Simulation summary

the gas-phase protolysis Zr(N(CH3)2)4 + HCOOH → Zr(N(CH3)2)3(HCOO) + HN(CH3)2 was studied in ωB97X-D3(BJ), where its ΔrS(298 K, 1 bar) equals -2.4 J/(mol K) and its zero-point vibrational energy contribution to the heat of reaction equals 6.0 kJ mol⁻¹.